Task: estimate the r2SCAN result for NdCoC2 [Amm2].
Answer: density 7.26 g/cm³, energy above competing phases 19 meV/atom and states at Fermi level 0.34 per eV per atom

Task: estimate the r2SCAN result for RhCuSn [P63/mmc].
Answer: density 10.41 g/cm³, energy above competing phases 150 meV/atom, cohesive energy 4.35 eV/atom and states at Fermi level 0.36 per eV per atom

Task: estimate the r2SCAN result for strontium yttrium oxide [Fd-3m].
Answer: density 4.68 g/cm³, energy above competing phases 26 meV/atom and cohesive energy 6.66 eV/atom
Experimentally, SrY2O4 (Pnma) has a density of 5.28 g/cm³ (ceramic, 298 K, bulk density of sintered sample, 98.8% dense).

Task: estimate the r2SCAN+rVV10 result for LaNi2Si2 [I4/mmm].
Answer: density 6.46 g/cm³, cohesive energy 5.42 eV/atom and states at Fermi level 0.475 per eV per atom

Task: estimate the r2SCAN result for Al4As3P [P3m1].
Answer: density 3.39 g/cm³, energy above competing phases 12 meV/atom and cohesive energy 3.94 eV/atom

Task: estimate the r2SCAN result for MgNi2GaGe [P3m1].
Answer: density 6.61 g/cm³, cohesive energy 3.86 eV/atom and states at Fermi level 0.284 per eV per atom

Q: What does r2SCAN give for PrPt6B2 [R-3m]?
A: The density is 15.72 g/cm³ and the states at Fermi level is 0.339 per eV per atom.

Task: estimate the PBEsol result for Mg3HfB4 [P-6m2].
Answer: density 4.80 g/cm³ and states at Fermi level 0.20 per eV per atom

Task: estimate the r2SCAN result for Pt5ZnP [P4/mmm].
Answer: density 16.96 g/cm³, energy above competing phases -44 meV/atom, cohesive energy 5.22 eV/atom and states at Fermi level 0.40 per eV per atom

Task: estimate the r2SCAN+rVV10 result for Cs2CdS2 [Ibam].
Answer: density 4.29 g/cm³, energy above competing phases -37 meV/atom and cohesive energy 3.02 eV/atom

Task: estimate the r2SCAN+rVV10 result for Ti2CCl2 [R-3m].
Answer: density 3.84 g/cm³, energy above competing phases -107 meV/atom, cohesive energy 5.70 eV/atom and states at Fermi level 0.31 per eV per atom

Q: What does r2SCAN give for NaCuNb2S4 [R-3m]?
A: The density is 4.63 g/cm³ and the cohesive energy is 4.88 eV/atom.

Task: estimate the r2SCAN result for chalcopyrite NaPN2 [I-42d].
Answer: density 3.17 g/cm³, energy above competing phases -211 meV/atom and cohesive energy 4.31 eV/atom

Task: estimate the r2SCAN+rVV10 result for LaZrSi [I4/mmm].
Answer: density 5.66 g/cm³, energy above competing phases 78 meV/atom, cohesive energy 5.65 eV/atom and states at Fermi level 0.72 per eV per atom

Task: estimate the r2SCAN result for KTbF4 [I41/amd].
Answer: density 5.04 g/cm³ and energy above competing phases 48 meV/atom

Q: What does PBEsol give for VRe2Si2 [I4/mmm]?
A: The density is 12.12 g/cm³ and the states at Fermi level is 0.59 per eV per atom.